non-crystalline In–Ga–Zn oxide with [In]:[Ga]:[Zn] = 1:4:1, Ga atom (bonded to 4 O; 3.45 Å from the defect) at interstitial H (charge +1; as a hydroxyl; nearest metals Ga at 2.4 Å, Ga at 2.4 Å, Ga at 2.8 Å, Zn at 3.0 Å and Ga at 3.1 Å) by r2SCAN (remark: not checked against measurements; a learned potential made the glass; without the cell's charged background, about 0.2 eV higher per unit of positive charge; with the core hole its sign may differ) => Ga 1s binding energy shift in the initial-state approximation, relative to the Ga mean in the pristine film -0.10 eV, initial-state Ga 1s core-level shift (CLS) from the same atom's binding energy in the pristine structure 0.15 eV
amorphous Ga-Zn oxide (Ga:Zn = 5:1), Ga atom (bonded to 4 O; to 5 O without the defect; 2.57 Å from the defect) at interstitial H (charge -1; as H on metal; nearest metals Ga at 1.6 Å, Ga at 2.6 Å, Ga at 2.7 Å, Ga at 2.8 Å and Zn at 2.9 Å) by r2SCAN (remark: not checked against measurements; a learned potential made the glass; usually not the lowest form at this charge; without the cell's charged background, about 0.2 eV higher per unit of positive charge; with the core hole its sign may differ) => Ga 1s binding energy shift in the initial-state approximation, relative to the Ga mean in the pristine film 0.30 eV, initial-state Ga 1s core-level shift (CLS) from the same atom's binding energy in the pristine structure 0.56 eV
non-crystalline In–Ga–Zn oxide with [In]:[Ga]:[Zn] = 1:2:1, Ga atom (bonded to 5 O; 3.73 Å from the defect) at an O vacancy with one H 3.9 Å away (charge -1; as H on metal; the missing O was bonded to 1 In and 2 Ga; the metals nearest to the vacant site are In at 1.4 Å, Ga at 1.7 Å, Zn at 2.2 Å, Ga at 2.8 Å and Zn at 3.6 Å) by r2SCAN (remark: not checked against measurements; a learned potential made the glass; metals trap two of the electrons, and in HSE06 such forms are almost never as stable as charge +1; without the cell's charged background, about 0.2 eV higher per unit of positive charge; with the core hole its sign may differ) => Ga 1s binding energy shift in the initial-state approximation, relative to the Ga mean in the pristine film 0.02 eV, initial-state Ga 1s core-level shift (CLS) from the same atom's binding energy in the pristine structure 0.17 eV
non-crystalline In–Ga–Zn oxide with [In]:[Ga]:[Zn] = 1:3:6, Ga atom (bonded to 4 O; 2.81 Å from the defect) at an O vacancy holding one H (charge -1; as H on metal; the missing O was bonded to 1 Ga and 3 Zn; nearest metals Zn at 1.5 Å, Ga at 1.7 Å, Zn at 2.0 Å, Zn at 2.3 Å and Ga at 3.5 Å) by r2SCAN (remark: not checked against measurements; a learned potential made the glass; metals trap two of the electrons, and in HSE06 such forms are almost never as stable as charge +1; without the cell's charged background, about 0.2 eV higher per unit of positive charge; with the core hole its sign may differ) => Ga 1s binding energy shift in the initial-state approximation, relative to the Ga mean in the pristine film -0.07 eV, initial-state Ga 1s core-level shift (CLS) from the same atom's binding energy in the pristine structure -0.03 eV
non-crystalline In–Ga–Zn oxide with [In]:[Ga]:[Zn] = 2:1:3, Ga atom (bonded to 4 O; 3.07 Å from the defect) at interstitial H (charge -1; as a hydroxyl; nearest metals Zn at 2.4 Å, Ga at 2.4 Å, Zn at 2.4 Å, Zn at 2.7 Å and Ga at 3.1 Å) by r2SCAN (remark: not checked against measurements; a learned potential made the glass; it may ionize in a larger cell; metals trap two of the electrons, and in HSE06 such forms are almost never as stable as charge +1; without the cell's charged background, about 0.2 eV higher per unit of positive charge; with the core hole its sign may differ) => Ga 1s binding energy shift in the initial-state approximation, relative to the Ga mean in the pristine film 0.32 eV, initial-state Ga 1s core-level shift (CLS) from the same atom's binding energy in the pristine structure 0.34 eV
amorphous In-Ga oxide (In:Ga = 1:5), Ga atom (bonded to 5 O; 2.59 Å from the defect) at interstitial H (charge -1; as a hydroxyl; nearest metals Ga at 2.5 Å, Ga at 2.5 Å, Ga at 2.6 Å, Ga at 2.6 Å and Ga at 3.0 Å) by r2SCAN (remark: not checked against measurements; a learned potential made the glass; metals trap two of the electrons, and in HSE06 such forms are almost never as stable as charge +1; without the cell's charged background, about 0.2 eV higher per unit of positive charge; with the core hole its sign may differ) => Ga 1s binding energy shift in the initial-state approximation, relative to the Ga mean in the pristine film -0.16 eV, initial-state Ga 1s core-level shift (CLS) from the same atom's binding energy in the pristine structure 0.21 eV
amorphous oxide of In and Ga in the atomic ratio 1:2, Ga atom (bonded to 4 O; to 5 O without the defect; 2.37 Å from the defect) at an O vacancy holding two H (charge 0; as two H on metals; the missing O was bonded to 3 Ga; nearest metals Ga at 1.9 Å, Ga at 2.3 Å, Ga at 2.4 Å, Ga at 2.9 Å and Ga at 3.0 Å) by r2SCAN (remark: not checked against measurements; a learned potential made the glass; with the core hole its sign may differ) => Ga 1s binding energy shift in the initial-state approximation, relative to the Ga mean in the pristine film -0.02 eV, initial-state Ga 1s core-level shift (CLS) from the same atom's binding energy in the pristine structure 0.31 eV
amorphous oxide of In and Ga in the atomic ratio 2:1, Ga atom (bonded to 4 O and 1 H; to 5 O without the defect; 1.79 Å from the defect) at an O vacancy holding one H (charge +1; as H on metal; the missing O was bonded to 1 In and 2 Ga; nearest metals Ga at 1.8 Å, Ga at 2.0 Å, In at 2.6 Å, In at 3.3 Å and In at 3.3 Å) by r2SCAN (remark: not checked against measurements; a learned potential made the glass; without the cell's charged background, about 0.2 eV higher per unit of positive charge; with the core hole its sign may differ) => Ga 1s binding energy shift in the initial-state approximation, relative to the Ga mean in the pristine film 0.23 eV, initial-state Ga 1s core-level shift (CLS) from the same atom's binding energy in the pristine structure 0.56 eV
non-crystalline In–Ga–Zn oxide with [In]:[Ga]:[Zn] = 2:3:1, Ga atom (bonded to 4 O; 3.80 Å from the defect) at an O vacancy (charge 0; the missing O was bonded to 2 In and 2 Ga; nearest metals In at 1.9 Å, Ga at 1.9 Å, Ga at 2.4 Å, In at 2.4 Å and In at 3.6 Å) by r2SCAN (remark: not checked against measurements; a learned potential made the glass; with the core hole its sign may differ) => Ga 1s binding energy shift in the initial-state approximation, relative to the Ga mean in the pristine film 0.28 eV, initial-state Ga 1s core-level shift (CLS) from the same atom's binding energy in the pristine structure -0.04 eV
amorphous oxide of Ga and Zn in the atomic ratio 2:1, Ga atom (bonded to 5 O; 3.51 Å from the defect) at interstitial H (charge -1; as a hydroxyl; nearest metals Ga at 2.4 Å, Ga at 2.6 Å, Ga at 2.8 Å, Ga at 2.9 Å and Ga at 3.1 Å) by r2SCAN (remark: not checked against measurements; a learned potential made the glass; metals trap two of the electrons; without the cell's charged background, about 0.2 eV higher per unit of positive charge; with the core hole its sign may differ) => Ga 1s binding energy shift in the initial-state approximation, relative to the Ga mean in the pristine film 0.30 eV, initial-state Ga 1s core-level shift (CLS) from the same atom's binding energy in the pristine structure 0.12 eV
amorphous oxide of In and Ga in the atomic ratio 1:1, Ga atom (bonded to 4 O; 2.56 Å from the defect) at interstitial H (charge -1; as a hydroxyl; nearest metals Ga at 2.3 Å, Ga at 2.6 Å, In at 2.6 Å, Ga at 2.6 Å and In at 2.7 Å) by r2SCAN (remark: not checked against measurements; a learned potential made the glass; metals trap two of the electrons, and in HSE06 such forms are almost never as stable as charge +1; includes a lasting rearrangement of the glass; without the cell's charged background, about 0.2 eV higher per unit of positive charge; with the core hole its sign may differ) => Ga 1s binding energy shift in the initial-state approximation, relative to the Ga mean in the pristine film 0.23 eV, initial-state Ga 1s core-level shift (CLS) from the same atom's binding energy in the pristine structure 0.32 eV
amorphous In-Ga-Zn oxide (In:Ga:Zn = 5:1:6), Ga atom (neighbours O at 1.82, 1.88, 1.90, 2.02 and 2.16 Å; nearest metal Zn at 2.91 Å), defect-free, quenched sample 6 by r2SCAN (remark: not checked against measurements; a learned potential made the glass) => Ga 1s binding energy shift in the initial-state approximation, relative to the Ga mean in the pristine film 0.02 eV